## WZr3N6 (space group No. 36), holes
HSE06 with spin–orbit coupling results
maximum power factor divided by relaxation time at room temperature: 13 ×10¹⁰ W/(m K² s)
maximum power factor divided by relaxation time at 600 K: 23 ×10¹⁰ W/(m K² s)
maximum power factor divided by relaxation time at 900 K: 32 ×10¹⁰ W/(m K² s)